Simulation summary

formula, symmetry, functional, 400–700 nm absorption cross section per volume of a sphere in water in the small-particle limit [μm²/μm³], 700–1350 nm absorption cross section per volume of a sphere in water in the small-particle limit [μm²/μm³]
tetragonal Ba5PdAu4, P4/mmm, r²SCAN, 28, 14
Sr2Pt2Ag, C2/c, r²SCAN, 20, 8.2